Simulation summary

Formula  Symmetry  Theory  Remark  E_f [eV per atom]
CdHgS2  I-42d  vdW-DF3-opt2  -  -0.44
Ag2BaS2  I4/mmm, tetragonal  GGA-PBEsol  -  -0.90
H6LuNaRu  F-43m, cubic  r2SCAN+SOC  -  -0.57
Cu2Ga2Se3Te  C2  GGA-PBEsol  -  -0.39
Al9NiTi2  P-1, triclinic  optB86b-vdW  doubtful: it includes the strain energy of another functional's geometry  -0.24
BeZn2SeTe2  P3m1  PET-OMat-S+D3(BJ) (machine-learned potential)  -  -0.44
ordered KNa0.75Li0.25S0.5Se0.5  Fmm2, orthorhombic  GGA-PBEsol  -  -1.11
Cd5PbSe4Te2  P3m1, trigonal  r2SCAN+rVV10  -  -0.57
GeLaZn  Imma, orthorhombic  vdW-DF2  doubtful: it includes the strain energy of another functional's geometry  -0.50
Ti4SeS  P-6m2  PET-MAD-S 1.6 (machine-learned potential)  -  -1.01
IrLi2Sb  F-43m, cubic  rev-vdW-DF2  -  -0.28
ordered Ba1.5Sr0.5CuO2Se  I4mm, tetragonal  LDA  doubtful: it includes the strain energy of another functional's geometry  -2.15